Calculations on Na2SrPuF8 (space group I-4m2) with r²SCAN yield a DOS effective mass md* of the conduction band of 25 m₀, an effective conduction band density of states (300 K) of 3.1e+21 cm^-3, a CB1–CB2 separation within the CBM spin channel of 0.01 eV, an energy distance to the bottom of the conduction band of opposite spin of 0.98 eV, an effective hole mass of 33 m₀ and a mh* (DOS) of 18 m₀.
Calculations on Bi3Pd (space group Im-3) with r²SCAN+rVV10 yield an EFG Vzz (Bi) of -14.4 ×10²¹ V/m², a quadrupole asymmetry parameter for bismuth of 0.78, a Bi quadrupolar coupling constant CQ (absolute value) of 147 MHz and a highest-frequency Bi NQR line of 23.2 MHz.
Calculations on SrPd3Si2 (space group Imma) with r²SCAN yield a Fermi-level DOS projected onto Sr 4d orbitals (per eV per Sr atom) of 0.61, a Fermi-level DOS projected onto Pd 4d orbitals (per eV per Pd atom) of 0.24 and a Fermi-level DOS projected onto Si 3p orbitals (per eV per Si atom) of 0.42.
With r²SCAN+rVV10, we obtain for GdRbP2Se6 (space group P2_1) a V/N of 27.4 Å^3/atom.
Calculations on Cd2I3Br (space group Pmm2) with r²SCAN+rVV10 yield a mean atoms-in-molecules (AIM) basin volume for Cd of 22.5 Å3, a mean atoms-in-molecules (AIM) basin volume for I of 48.8 Å3 and a mean atoms-in-molecules (AIM) basin volume for Br of 39.5 Å3.
With r²SCAN+rVV10, we obtain for C17H14AuClN2 (space group P-1) a formation energy of 0.04 eV/atom.
Calculations on C5H4AgF3N2O3S (space group C2/c) with r²SCAN+rVV10 yield a b-axis electron effective mass of 2.9 m₀ and an electron effective mass perpendicular to the ab plane of 21 m₀.
With HSE06, we obtain for MgBaAs2 (space group Fmm2) a calculated energy gap of 0.00 eV.
With r²SCAN, we obtain for Ti3CTe3 (space group P2_1/m) a real relative permittivity (n² − k²) at 633 nm of 4.7 and an imaginary relative permittivity (2nk) at 633 nm of 13.
Calculations on Ni2WTi3 (space group P4/mmm) with r²SCAN yield an ε2^inter(3 eV) of 18 and an ε2^inter(5 eV) of 11.
With r²SCAN+rVV10, we obtain for BeAgKBr4 (space group P2_1/m) an average electron effective mass of 0.39 m₀.
Calculations on AlZn5Au6 (space group C2/m) with r²SCAN yield an elastic constant C46 of 0.2 GPa.
With r²SCAN, we obtain for V4MnRu (space group Cmmm) an elastic constant C11 of 281 GPa, an elastic constant C12 of 67.7 GPa, an elastic constant C13 of 115 GPa, an elastic constant C22 of 330 GPa, an elastic constant C23 of 68.4 GPa and an elastic constant C33 of 287 GPa.
Calculations on NpLaTl2Se4 (space group P2/m) with r²SCAN+rVV10 yield an energy offset ΔE to the next same-spin valence band of 0.25 eV.
With r²SCAN+rVV10, we obtain for BiZnCa2Sb (space group Cmc2_1) an EFG Vzz (Zn) of 1.86 ×10²¹ V/m², a quadrupole asymmetry parameter for zinc of 0.35, a Zn quadrupolar coupling constant CQ (absolute value) of 5.48 MHz, a highest-frequency Zn NQR line of 1.61 MHz, an EFG Vzz (Bi) of -34.5 ×10²¹ V/m² and a quadrupole asymmetry parameter for bismuth of 0.24.
With r²SCAN+rVV10 shifted to the HSE06 gap, we obtain for CrPSe3S (space group C2/m) a calculated absorption onset relative to the band gap of 0.44 eV, a photon energy at which the direct absorption coefficient reaches 10 μm⁻¹ of 2.30 eV, a direct-transition absorption coefficient α(589 nm) of 5.6 per μm and a limiting efficiency of a 0.5-micrometre-thick solar cell based on the direct absorption spectrum of 20.4 %.